Calculated properties

PBEsol run on Br4Cl2In2Pd (I4/mmm), uniaxial [001] strain of -1.5%, laterally clamped finished: strain energy Es = 0.858 meV atom⁻¹, σ_uniaxial (tensile > 0) = -0.451 GPa
MACE-MPA-0 (machine-learned potential) run on NbVF6 (I4/mmm), +1% biaxial strain in the (110) plane finished: strain energy Es = 2.283 meV atom⁻¹, direction-averaged in-plane stress σip (positive for tension) = 2.063 GPa
EAM (force field) run on Co2Ni3Pt5 (C2/m), (001) biaxial strain, ε = -0.8% finished: strain energy Es = 1.344 meV atom⁻¹, direction-averaged in-plane stress σip (positive for tension) = -2.124 GPa
r²SCAN run on Lu2MoW (P4mm), (100) biaxial strain, ε = -3% (remark: doubtful) finished: strain energy Es = 27.44 meV atom⁻¹
MACE-MPA-0 (machine-learned potential) run on Pt6SiSr2 (C2/m), [100] axis strained uniaxially by -1.5% finished: strain energy Es = 1.785 meV atom⁻¹, σ_uniaxial (tensile > 0) = -2.005 GPa
PET-OMAD-S (machine-learned potential) run on Sr2Nb2O7 (Cmc21), -4.5% biaxial strain in the (001) plane finished: strain energy Es = 28.94 meV atom⁻¹, direction-averaged in-plane stress σip (positive for tension) = -7.499 GPa
PET-MAD-S 1.6 (machine-learned potential) run on N2TiZr (C2), -4.5% equibiaxial strain in (010), other strain components zero finished: strain energy Es = 84.69 meV atom⁻¹, direction-averaged in-plane stress σip (positive for tension) = -30.90 GPa
MACE-MPA-0 (machine-learned potential) run on CuNaSe (Cmme), (001) biaxial strain, ε = +2% (remark: doubtful: it relaxed to a cell whose proportions differ from the given one's by over 8%) finished: strain energy Es = 0.909 meV atom⁻¹, direction-averaged in-plane stress σip (positive for tension) = 0.308 GPa
PET-OMat-S (machine-learned potential) run on La3Cu3Sb4 (I-43d), +0.75% biaxial strain in the (110) plane finished: strain energy Es = 1.178 meV atom⁻¹, direction-averaged in-plane stress σip (positive for tension) = 1.025 GPa
r²SCAN run on NiSi2TiV2 (R-3m), (0001) biaxial strain, ε = -1.5% finished: strain energy Es = 3.910 meV atom⁻¹, direction-averaged in-plane stress σip (positive for tension) = -2.486 GPa
HSE06 run on elemental bismuth-IV, [010] axis strained uniaxially by -3% (remark: doubtful) finished: strain energy Es = 3.763 meV atom⁻¹
PET-OMat-S+D3(BJ) (machine-learned potential) run on In3AlN3As (Pm), -1.2% biaxial strain in the (100) plane finished: strain energy Es = 3.599 meV atom⁻¹, direction-averaged in-plane stress σip (positive for tension) = -2.779 GPa
MACE-MPA-0 (machine-learned potential) run on Cu3GePd4 (I4/mmm), +2.4% equibiaxial strain in (001), other strain components zero finished: strain energy Es = 13.78 meV atom⁻¹, direction-averaged in-plane stress σip (positive for tension) = 6.175 GPa
PET-OMAD-S (machine-learned potential) run on Mg3La4Ge (P4/mmm), +0.5% biaxial strain in the (110) plane finished: strain energy Es = 0.332 meV atom⁻¹, direction-averaged in-plane stress σip (positive for tension) = 0.352 GPa
vdW-DF3-opt2 run on SSb (P-3m1), (0001) biaxial strain, ε = -1% finished: strain energy Es = 1.454 meV atom⁻¹, direction-averaged in-plane stress σip (positive for tension) = -0.914 GPa
PBEsol run on strontium pyrotantalate (Cmc21), [010] axis strained uniaxially by +1.5% finished: strain energy Es = 1.306 meV atom⁻¹, σ_uniaxial (tensile > 0) = 2.355 GPa
SevenNet-0 (machine-learned potential) run on Ti3Al (P63/mmc), -1.2% biaxial strain in the (10-10) plane finished: strain energy Es = 1.290 meV atom⁻¹, direction-averaged in-plane stress σip (positive for tension) = -1.050 GPa
SG4 run on AuSi2 (Pbca), +1.5% [100]/[001] shear strain finished: strain energy Es = 0.581 meV atom⁻¹, τ = 0.751 GPa
PBEsol run on Ag3F7Ge (R3m), [11-20] axis strained uniaxially by -1.5% finished: strain energy Es = 0.357 meV atom⁻¹, σ_uniaxial (tensile > 0) = -0.622 GPa
PET-MAD-S 1.6 (machine-learned potential) run on Ti4W5 (I4/mmm), uniaxial [100] strain of +3.6%, laterally clamped finished: strain energy Es = 13.32 meV atom⁻¹, σ_uniaxial (tensile > 0) = 7.380 GPa
EAM (force field) run on AlMg2Ni (P63/mmc), uniaxial [1-100] strain of +1.5%, laterally clamped finished: strain energy Es = 1.191 meV atom⁻¹, σ_uniaxial (tensile > 0) = 1.313 GPa
PET-OMAD-S (machine-learned potential) run on Al4As3Ga2N3 (P3m1), [1-100] axis strained uniaxially by -1.6% finished: strain energy Es = 0.811 meV atom⁻¹, σ_uniaxial (tensile > 0) = -1.214 GPa
EAM (force field) run on CoNi4 (I4/m), +4.5% [110]/[001] shear strain finished: strain energy Es = 8.310 meV atom⁻¹, τ = 5.357 GPa
PBEsol run on AlGa4InN6 (R3), +2% equibiaxial strain in (11-20), other strain components zero finished: strain energy Es = 11.80 meV atom⁻¹, direction-averaged in-plane stress σip (positive for tension) = 7.858 GPa
optB88-vdW run on rutile MgF2 (P42/mnm), -2% biaxial strain in the (001) plane finished: strain energy Es = 5.679 meV atom⁻¹, direction-averaged in-plane stress σip (positive for tension) = -4.100 GPa
PET-MAD-S 1.6 (machine-learned potential) run on orthorhombic iron disilicide, (100) biaxial strain, ε = +3% finished: strain energy Es = 25.42 meV atom⁻¹, direction-averaged in-plane stress σip (positive for tension) = 10.96 GPa
r²SCAN run on Ge2HfO8Ti (Imm2), +1.5% equibiaxial strain in (001), other strain components zero (remark: doubtful: two programs disagree under PBEsol) finished: strain energy Es = 6.438 meV atom⁻¹
MACE-MPA-0+D3(BJ) (machine-learned potential) run on K4NiPdS4 (C2/m), -3.6% equibiaxial strain in (001), other strain components zero finished: strain energy Es = 15.83 meV atom⁻¹, direction-averaged in-plane stress σip (positive for tension) = -3.337 GPa
PBEsol run on Ba3NbO9SrTa (P3m1), +3% equibiaxial strain in (0001), other strain components zero finished: strain energy Es = 20.80 meV atom⁻¹, direction-averaged in-plane stress σip (positive for tension) = 7.009 GPa
PET-OMat-S (machine-learned potential) run on Sc2Ni2Ge3 (Cmcm), -1% biaxial strain in the (001) plane finished: strain energy Es = 2.068 meV atom⁻¹, direction-averaged in-plane stress σip (positive for tension) = -2.098 GPa
LDA run on tetramanganese nitride (Pm-3m), +3% equibiaxial strain in (110), other strain components zero (remark: doubtful) finished: strain energy Es = 35.07 meV atom⁻¹, direction-averaged in-plane stress σip (positive for tension) = 17.76 GPa
PET-OMat-S (machine-learned potential) run on Ge3PtSr (I4mm), (001) biaxial strain, ε = -3% finished: strain energy Es = 13.89 meV atom⁻¹, direction-averaged in-plane stress σip (positive for tension) = -3.572 GPa